First-principles data

Sn3Ti deposited on a-Al2O3 by r2SCAN with HSE06 band edges (remark: a learned potential made the glass; doubtful) -> hole barrier 4.22 eV